First-principles data

compound  case  theory  remark  result
the reaction cyclo[C(CH2)CHCHCHCH]* → cyclo[C(CH2)CCHCHCH]* + H* on Al-terminated D023-ZrAl3(110)  -  harmonic transition-state theory on r²SCAN+rVV10//rev-vdW-DF2  the same calculation in rev-vdW-DF2 missed its lab check on barriers  log10 of the forward rate coefficient in s⁻¹ at 200 °C 0.6; log10 of the forward rate coefficient in s⁻¹ at 300 °C 2.7; log10 of the forward rate coefficient in s⁻¹ at 400 °C 4.1; log10(k_rev/s⁻¹) at 300 °C, per site at unit coverages 5.6; log₁₀ of the surface reaction probability per collision from the gas phase at 300 °C 0.0
fluorine incorporated in place of oxygen in an amorphous In-Zn-O network (In-to-Zn ratio of 1 to 2)  relative to half a molecule each of F2 and O2, electron chemical potential at the CBM, O site with original nearest neighbours Zn at 1.96, 2.03 Å and In at 2.06, 2.46 Å  HISS  a learned potential made the glass; not checked against measurements; one site in one model  E_f (q = +1) -1.63 eV
elementary step AlH(CH3)2* → Al(CH3)2* + H* on Al3Sc(111) (Al/Sc termination, CH3 precoverage 8.6 nm⁻²)  supercell area of 1.16 nm²  RPBE//rev-vdW-DF2  it binds differently on the clean surface  transition-state energy relative to that on the clean surface, both referenced to the gas phase 2.38 eV
short-circuited NiAl(001)/Ga0.67Sc0.33N(0001)/NiAl(001) capacitor with a wurtzite film and Al-terminated electrodes  8 cation planes thick, ordered alloy with zigzag chains of the rarer cation, CsCl-type NiAl strained to fit the film, abrupt single-domain model, at the interface that the polarization points toward  r²SCAN+rVV10  not checked against measurements  2D density of Ga(film)···Al(electrode) close contacts 7.0 per nm²; minimum distance between Ga in the film and Al in the electrode 2.57 Å; average Ga–Al contact length (Ga in the film, Al in the electrode) 2.67 Å; 2D density of Sc(film)···Al(electrode) close contacts 4.7 per nm²; minimum distance between Sc in the film and Al in the electrode 2.95 Å; average Sc–Al contact length (Sc in the film, Al in the electrode) 3.05 Å
orthorhombic (Pca2_1) HfO2(001) ferroelectric capacitor with Mo(110) electrodes at zero bias  8 cation planes thick, bcc Mo strained to fit the film, abrupt single-domain model, polarization counted from cubic fluorite, with 1/2 O removed and 1/2 N added for each outermost cation at its top interface, polarized away from the top interface  RPBE on r²SCAN+rVV10 geometries  the same calculation in HSE06 missed its lab check  conduction-band offset from the electrode Fermi level (P away from the interface) 1.94 eV; electron injection barrier at the electrode to which the polarization points 2.21 eV; p-type Schottky barrier with polarisation pointing away from the interface 2.63 eV; Φp (P pointing toward the interface) 2.37 eV
oxidative addition reaction MoI4 + H2O → MoH(OH)I4 in the gas phase  -  CCSD(T)//ωB97X-D3(BJ)  the same calculation in ωB97M-V missed its lab check on transition metals' reaction enthalpies  ΔrH(298 K) 91.6 kJ mol⁻¹
bare InP(110)  surface P atom (bonded to 3 In, and to In of the adsorbate; 0.1 Å below the adsorbate-free surface's top heavy atom) beside reacted InMe3 (split into C2H6In (on In and P) and CH3 (on P)), coverage 0.68 per nm²  r²SCAN on r²SCAN+rVV10 geometries  other products may be lower  ground-state q_Bader(P) -0.92 e; Bader charge of P with the core hole (hole charge included) -0.93 e
amorphous In-Ga-O with In:Ga = 2:1  In atom (bonded to 4 O and 1 H; to 5 O without the defect; 1.95 Å from the defect) at an O vacancy holding one H (charge +1; as H on metal; the missing O was bonded to 2 In and 1 Ga; nearest metals Ga at 2.0 Å, In at 2.1 Å, In at 2.2 Å, In at 3.4 Å and In at 3.6 Å)  r2SCAN meta-GGA  not checked against measurements; a learned potential made the glass; includes a lasting rearrangement of the glass; without the cell's charged background, about 0.2 eV higher per unit of positive charge; with the core hole its sign may differ  In 1s binding energy shift in the initial-state approximation, relative to the In mean in the pristine film 0.15 eV; initial-state In 1s core-level shift (CLS) from the same atom's binding energy in the pristine structure 0.55 eV